Computed values

| crystal | system | theory | remark | EB(Mo 3d5/2) (EF = 0, calibrated to one experimental line) [eV] | XPS chemical shift of Mo 3d5/2 from the substrate component [eV] | initial-state component of the Mo 3d5/2 binding energy shift with respect to the substrate line [eV] | ΔBE_final(Mo 3d5/2) vs. substrate peak [eV] |
|---|---|---|---|---|---|---|---|
| clean Mo(110) surface | surface Mo atom (bonded to 10 Mo, and to 5 C of the adsorbate; 0.3 Å above the adsorbate-free surface's top heavy atom) beside the adsorbed product of the step C5H5* → C5H4* + H* (earlier: Cp is adsorbed alone), coverage 0.89 per nm² | r2SCAN ΔSCF on r2SCAN+rVV10 geometries | its lab check passed, but had no case like this; the product may have lower forms | 228.11 | 0.21 | 0.26 | -0.05 |